Calculated properties

a single B adatom on Au(111) by transition-state theory on PBEsol with r²SCAN+rVV10's prefactor (remark: the same calculation in r2SCAN+rVV10 missed its lab check on barriers) -> k_hop per path along the easiest direction (T = 25 °C) 1.5e+10 s⁻¹, k_hop per path along the easiest direction (T = 100 °C) 6.3e+10 s⁻¹, k_hop per path along the easiest direction (T = 250 °C) 3.1e+11 s⁻¹, k_hop per path along the easiest direction (T = 400 °C) 7.7e+11 s⁻¹
C [Fd-3m], Be on C's site next to Si on C's site, in its lowest form at each charge by DFT (r2SCAN) (remark: the pair may not be bound) -> lowest eigenvalue of the elastic dipole tensor in charge state -2, with the Fermi level at the VBM (positive for lattice expansion) 34.0 eV, intermediate principal value of the elastic dipole tensor (positive = expansive) for charge state -2, Fermi level at the VBM 37.0 eV, maximum eigenvalue of the elastic dipole tensor Pij for q = -2 and EF = E_VBM (positive = expansive) 37.0 eV
amorphous InGaZnO_x (In/Ga/Zn molar ratio 5/1/6), H atom (neighbours In at 1.77 Å (which has 4 O); nearest O at 2.61 and 2.74 Å) at an O vacancy holding two H (charge 0; as two H on metals; the missing O was bonded to 1 In and 2 Zn; nearest metals Zn at 1.9 Å, In at 2.1 Å, Zn at 2.1 Å, Zn at 2.8 Å and Zn at 3.0 Å) by HSE06 on r²SCAN geometries (remark: such values missed their lab check, which had only other elements; a learned potential made the glass; includes a lasting rearrangement of the glass) -> ²H quadrupole coupling constant C_Q 0.052 MHz, EFG asymmetry parameter η 0.04
threefold-coordinated Si (three Si neighbours) with added CH₃, close to the interface of HfO₂ on Si(001), top interface HfO₂/Si(001), no. 1, 0.6 Å on the Si side by DFT (r2SCAN) (remark: one site in one model; the site was built around H, so may be tight; a lower structure may be missing; its depth differs with its charge; not checked against measurements) -> E_bind (>0 = bound) relative to free CH₃•, charge 0 before and after 2.04 eV, Eb (positive = bound) vs. free CH₃ radical, EF = E_VBM of Si 2.04 eV, Eb (>0 bound, free CH₃ radical reference) at midgap EF of Si 2.04 eV, passivation energy relative to a free CH₃ radical (positive for binding), EF at the conduction-band edge of Si 1.91 eV
gallium phosphide (GaP), Te_P-Si_Ga pair, charge +1, spin 1/2, about C3v symmetry, nucleus: Ga with 4 P at 2.35 to 2.37 Å, 3.35 Å from the atom with the most spin, mean of 3 alike by hybrid DFT (HSE06) (remark: this charge is never the stable one) -> spin density integrated over the atom's Voronoi cell 0.024 electrons, spin-up minus spin-down s occupation in the atom's PAW sphere 0.004 electrons, net p-electron spin within the atom's projector augmented-wave sphere -0.001 electrons, d-projected spin magnetization within the atom's PAW sphere 0.007 electrons
TiSi2 [Cmcm], cleavage on the (100) plane, C49 structure, axes a < c < b, a cut that shares one atomic plane's atoms between the two sides, with 1 Ti and 1 Si per cell outermost on one side and 1 Ti and 3 Si per cell on the other by DFT (r2SCAN) (remark: r2SCAN probably overstates the clean faces' magnetism; this cut was chosen for its relaxed work, and a flat one may break fewer bonds) -> decohesion energy without relaxation at a separation of 1.4 Å beyond the equilibrium interplanar spacing 3.185 J m⁻², decohesion energy without relaxation at a separation of 1.9 Å beyond the equilibrium interplanar spacing 3.770 J m⁻², decohesion energy without relaxation at a separation of 2.6 Å beyond the equilibrium interplanar spacing 4.141 J m⁻², decohesion energy without relaxation at a separation of 3.6 Å beyond the equilibrium interplanar spacing 4.388 J m⁻², unrelaxed W_sep at large separation 4.508 J m⁻²
cyclo-CCHCHCHCH–Ni adsorbed on the Al termination of Ni₂Al₃(101̄1) by RPBE//rev-vdW-DF2 (remark: the same calculation in rev-vdW-DF2 missed its lab check) -> E_f [reference phases: Ni(s), CH₄(g), H₂(g)] 5.35 eV
bare MgO(100), Al atom (bonded to O and 2 C, and to O of the surface) of intact adsorbed AlMe2(OiPr), coverage 0.71 per nm² by r²SCAN ΔSCF on r²SCAN+rVV10 geometries (remark: its lab check passed, but had no case like this; its calibration, in a metal, may not carry over) -> EB(Al 2p3/2) (adsorbate-free surface E_vac = 0, calibrated to one experimental line) 77.28 eV
CH2 adsorbed on Mo(110) precovered with 1.1 PhMe per nm², 1.75 nm² surface supercell by RPBE//rev-vdW-DF2 (remark: the same calculation in rev-vdW-DF2 missed its lab check on clean surfaces; the clean surface's cell may differ in width) -> coverage-induced change in adsorption energy from the clean surface (positive if weaker) 0.01 eV
reaction of Ir(acac)(CO)₂ with TiCl₄ in the gas phase to give IrCl(CO)₂ and Ti(acac)Cl₃, acac: acetylacetonate by r²SCAN-D4//ωB97X-D3(BJ) (remark: not checked against measurements) -> enthalpy change from reactants to products at 298 K 56.0 kJ mol⁻¹
amorphous InGaZnO_x (In/Ga/Zn molar ratio 2/1/3), O vacancy with one H 3.0 Å away (charge 0; as H on metal; the missing O was bonded to 2 In and 2 Zn; the metals nearest to the vacant site are In at 1.8 Å, Zn at 2.1 Å, Zn at 2.1 Å, Zn at 2.5 Å and Zn at 3.4 Å) by HSE06 on r²SCAN geometries (remark: not checked against measurements; a learned potential made the glass; the structure isn't a minimum in HSE06; this form is never the stable one in HSE06) -> standard deviation of the complete electron paramagnetic resonance line shape from hyperfine coupling to indium, gallium and hydrogen nuclei 335.3 mT, rms EPR linewidth ΔB_rms (whole pattern, In, Ga and H hyperfine structure, top-contributing nucleus left out) 9.9 mT, spin-density participation ratio normalised to a cell of about 160 atoms 0.047
non-crystalline In-Zn oxide of metal composition In:Zn = 2:1, O atom (bonded to 4 In at 2.07 to 2.40 Å), defect-free, melt-quenched sample 5 by r²SCAN with semicore states (remark: such values missed their lab check; a learned potential made the glass) -> C_Q (e²qQ/h) of ¹⁷O -3.57 MHz
purple plague (AuAl₂) [Fm3̄m], self-supporting film (orientation (111), thickness 1.04 nm), 9-atomic-layer slab, both surfaces Al-terminated, unrelaxed spacing of 0.87 Å to the subsurface Au layer, T = 300 K, transport along [12̄1] by RPBE on rescaled r²SCAN geometries (remark: not checked against measurements) -> ballistic conductance normalised to width 9.38 G₀/nm, conductance per unit cross-section in the ballistic limit 0.689 ×10¹⁵ S/m², ballistic conductance per unit area normalised by its bulk value 0.947, conductivity ratio σ/σ_bulk assuming equal, constant relaxation times 0.638
non-crystalline In-Zn oxide of metal composition In:Zn = 1:1, O atom (bonded to 1 In and 3 Zn; 2.57 Å from the defect) at interstitial H (charge -1; as H on metal; nearest metals In at 1.8 Å, In at 1.9 Å, Zn at 2.9 Å, Zn at 3.0 Å and Zn at 3.2 Å) by HSE06 on r²SCAN geometries (remark: such values missed their lab check; a learned potential made the glass; usually not the lowest form at this charge) -> C_Q (e²qQ/h) of ¹⁷O 2.97 MHz
otherwise clean (110)-oriented InAs surface, reaction C2H5* + H* → C2H6(g) (recombinative desorption) at two bonded surface atoms (In-C2H5 and As-H), surface cell area 1.57 nm² by ωB97M-V//r²SCAN+rVV10 (remark: not checked against measurements) -> reaction energy with products at infinite separation -0.37 eV, reaction energy with products still adsorbed -0.70 eV, desorption energy of the gaseous product 0.33 eV
amorphous-phase Ti₄₅C₃₀N₂₅, quenched from the melt, no thermal motion by LDA + Kubo-Greenwood on PBEsol geometries (remark: the same calculation in r2SCAN missed its lab check on glasses; the true value may be far higher, owing to localization; some light atoms bonded to each other; a learned potential made the glass) -> zero-temperature resistivity 283 micro-ohm cm
4H-SiC [P63mc], P on C's site next to P on Si's site, 4H polytype, charge 0, Cs symmetry, local vibrational mode: the 2nd highest of 3, mostly of atoms other than the defect's P, in a phonon gap by PBEsol at r²SCAN's lattice (remark: its lab check passed, but had no case like this) -> mode frequency (harmonic) 710 1/cm
amorphous Ga-Zn oxide (Ga:Zn = 1:2), O atom (bonded to 1 Ga and 2 Zn; 3.08 Å from the defect) at interstitial H (charge -1; as H on metal; nearest metals Ga at 1.6 Å, Zn at 2.9 Å, Zn at 3.1 Å, Ga at 3.2 Å and Zn at 3.4 Å) by HSE06 on r²SCAN geometries (remark: such values missed their lab check; a learned potential made the glass; usually not the lowest form at this charge; the sign means little, as η is near 1) -> C_Q (e²qQ/h) of ¹⁷O 4.86 MHz
α-quartz SiO2(0001) with 9.7 geminal silanols per nm², after 6.3 exchanges per nm² of OH for F, one impact of a neutral 50 eV Ar atom, incident along the normal, aimed at a point 0.1 Å from the highest Si atom, on a line that passes 1.10 Å from F 0.1 Å above the top and 1.50 Å from O 0.4 Å below the top, slab at 0 K by r²SCAN molecular dynamics (remark: not checked against measurements; one trajectory, not a mean) -> final translational energy E_f of scattered Ar 1.28 eV, E_f/Ei of the scattered Ar 2.6 %, exit angle of the scattered Ar from the surface normal 22 degrees, angle between the incident and final velocities of the scattered Ar 158 degrees
thermal ALD of NiSi on Ni/Si-terminated NiSi(010) (axes b < a < c) from Ni(CH₂CHCH₂)₂, then Si₃H₈, doses: 10 Pa for 2 s then 100 Pa for 10 s, with 5 s purges by a mean-field microkinetic model on r²SCAN+rVV10//rev-vdW-DF2 (worse than guessing on published processes) (remark: this model missed its lab check; growth from the precursor alone may be false; the precursor already loosens a ligand as it lands; the model has no sink for the precursor's carbon, so any that stays limits growth; saturation is unsure, as dense layers rebuild the surface; no growth of NiSi, with solid C favoured; that may be false, as this functional puts deposition too far uphill; a gap in growth may be false, as a full layer can jam in the model) -> net Ni gain per ALD cycle at a substrate temperature of 200 °C 0.035 atoms/nm², net Si gain per ALD cycle at a substrate temperature of 200 °C 0.070 atoms/nm²
complex of hydrogen with silicon-site nitrogen close to where Si₂N₂O meets (001)-oriented Si, located in Si, interface 1 at a distance of 3.9 Å by hybrid DFT (HSE06) (remark: one site in one model; includes a wider rearrangement of the stack; not checked against measurements) -> H binding energy referenced to an interstitial site 8.4 Å inside the Si (Fermi energy at the CBM of Si, positive if favorable) 2.63 eV
AlH2(iPr-amd) adsorbed on Al/Cu-terminated θ-CuAl2(101), iPr-amd: N,N'-diisopropylacetamidinate by r²SCAN+rVV10//rev-vdW-DF2 (remark: the same calculation in rev-vdW-DF2 missed its lab check on binding energies) -> ΔG_ads (harmonic approximation, 200 °C, 10 Pa) -0.32 eV, ΔG_ads (harmonic approximation, 300 °C, 10 Pa) -0.02 eV, ΔG_ads (harmonic approximation, 400 °C, 10 Pa) 0.29 eV
the gas-phase dissociation NiF(iPr-amd)⁺ → Ni(iPr-amd)⁺ + F, iPr-amd: N,N'-diisopropylacetamidinato by ωB97M-V//ωB97X-D3(BJ) (remark: not checked against measurements; a ground state's spin is unsure) -> ΔE_diss(0 K) 3.71 eV
breaking of the germanium-germanium bond in Ge(GeH₃)₂F-GeH₃ (a molecular model of germanium) by the OH⁻ ion in water, associative pathway, 3 additional explicit waters, etchant concentration 1 mol/L by PBE0-D3(BJ)/SMD//B3LYP-D4 (remark: this method missed its lab check; no saddle was found, so a constrained structure stands in for it) -> Gibbs free energy of the first transition state (Ge-O bond formation) relative to the separated reactants at 25 °C 31.5 kJ mol⁻¹, free energy of the second transition state (Ge–Ge bond breaking) with respect to the isolated reactants at 25 °C 78.5 kJ mol⁻¹